Crystal; System; Method; Remark; Vacuum work function [eV]
chromium antimony trisulfide; nanosheet; WC; doubtful; 5.10